Calculated properties

Formula  Space group  Case  Functional  Remark  Shortest wavelength at which a waveguide's dispersion is anomalous [nm]
Tl2HgSnTe4  I-42m  -  MPB, on r2SCAN with the gap of HSE06  the shortest wavelength that was tried  1959
ordered In0.5Al0.5Sb  P-4m2  -  MPB, on r2SCAN+rVV10 with the gap of HSE06  the shortest wavelength that was tried  1088
Ca2Ti3O8  C2/m  -  MPB, on r2SCAN with the gap of HSE06  -  661
orthorhombic GeS  Pnma  -  r2SCAN+D4 with the gap of HSE06  the shortest wavelength that was tried  805
Mg3Ga2S6  R3  -  MPB, on r2SCAN+rVV10 with the gap of HSE06  -  729
Sr2InTaO6  I4/m  -  MPB, on r2SCAN with the gap of HSE06  -  583
Pb2TiO(AsO4)2  C2/c  gap: own  MPB, on r2SCAN with the gap of HSE06  -  716
Bi4SnTe7  P-3m1  -  MPB, on r2SCAN+rVV10 with the gap of HSE06  the shortest wavelength that was tried  1696
chalcopyrite AgGaSe2  -  -  MPB, on r2SCAN+rVV10 with the gap of HSE06  -  992
NaAlTi3O8  Cm  -  MPB, on r2SCAN with the gap of HSE06  -  666
BiAuO2  P2_1/m  -  MPB, on r2SCAN with the gap of HSE06  -  771
Cu2CdSiSe4  Pmn21  -  MPB, on r2SCAN+rVV10 with the gap of HSE06  -  930
ordered ZnSe0.8S0.2  R3m  -  MPB, on r2SCAN+rVV10 with the gap of HSE06  -  735
GaSbS3  Cmc21  -  MPB, on r2SCAN with the gap of HSE06  the shortest wavelength that was tried  969
MgTeO4  P2/c  -  MPB, on r2SCAN with the gap of HSE06  -  638
K2AuBi  Cmcm  -  MPB, on r2SCAN+rVV10 with the gap of HSE06  -  982
Zr3GeO8  I-42m  -  MPB, on r2SCAN with the gap of HSE06  -  523
MgSb2O6  P42/mnm  gap: G0W0  MPB, on r2SCAN with the gap of G0W0@r2SCAN  -  561
La3YO6  Ia-3  -  MPB, on r2SCAN with the gap of HSE06  -  616
CaYAlO4  I4mm  -  MPB, on r2SCAN with the gap of HSE06  -  546
CaTiGeO5  C2/c  -  MPB, on r2SCAN with the gap of HSE06  -  728
ilmenite AgSbO3  R-3  -  MPB, on r2SCAN with the gap of HSE06  -  853
γ-Bi2MoO6  -  gap: G0W0  MPB, on r2SCAN with the gap of G0W0@r2SCAN  -  623
HgTeO4  C2/c  gap: HSE06  MPB, on r2SCAN with the gap of HSE06  -  676